| compound | symmetry | theory | bulk modulus B [GPa] |
|---|---|---|---|
| KZnBi | P4/nmm | PET-OMAD-S+D3(BJ) (machine-learned potential) | 29 |